Calculated properties

LAK on r2SCAN geometries gives an O atom (bonded to 2 In, 1 Ga and 1 Zn; 3.29 Å from the defect) at interstitial H (charge -1; as a hydroxyl; nearest metals Zn at 2.5 Å, In at 2.7 Å, Ga at 2.9 Å, In at 3.0 Å and In at 3.0 Å) in a-InGaZnO4 model prepared by cooling at 270 K/ps (remark: such values missed their lab check; a learned potential made the glass; it may ionize in a larger cell; metals trap two of the electrons, and in HSE06 such forms are almost never as stable as charge +1) a ¹⁷O quadrupolar coupling constant C_Q of -2.47 MHz.